First-principles data

Compound, Space group, System, Method, Result
LuV(BO3)2, R-3, "temperature: 300, grain: 50, mass of: Lu, mass: 88.9", "Boltzmann equation in PET-OMat, on a structure that the potential relaxed and DFT didn't, with Lu's mass set to 88.9", "mean frequency-normalised phonon broadening at room temperature from Boltzmann transport using an ML force field with one element's atomic mass artificially changed 1.33 %; wave-like tunneling fraction of κL at room temperature from the Boltzmann transport equation with a machine learning potential and one element's atomic mass altered 3.50 %; 4ph share of the total scattering rate of heat-carrying phonons at room temperature (phonon BTE with an ML potential, mass substitution on one element) 4.3 %; phonon mean free path at 50% cumulative lattice thermal conductivity at room temperature (BTE, machine-learning potential, one element's mass changed) 41.3 nm"
CuPtO2, #53, "temperature: 300, mass of: Pt, mass: 106.4", "Boltzmann equation in PET-OMat, on a structure that the potential relaxed and DFT didn't, with Pt's mass set to 106.4", "mean frequency-normalised phonon broadening at room temperature from Boltzmann transport using an ML force field with one element's atomic mass artificially changed 1.10 %; wave-like tunneling fraction of κL at room temperature from the Boltzmann transport equation with a machine learning potential and one element's atomic mass altered 0.64 %; 4ph share of the total scattering rate of heat-carrying phonons at room temperature (phonon BTE with an ML potential, mass substitution on one element) 12.2 %; phonon mean free path at 50% cumulative lattice thermal conductivity at room temperature (BTE, machine-learning potential, one element's mass changed) 80.3 nm"
CsKPb2O3, #198, "temperature: 300, mass of: K, mass: 132.9", "Boltzmann equation in PET-MAD, on a structure that the potential relaxed and DFT didn't, with K's mass set to 132.9", mean frequency-normalised phonon broadening at room temperature from Boltzmann transport using an ML force field with one element's atomic mass artificially changed 19.47 %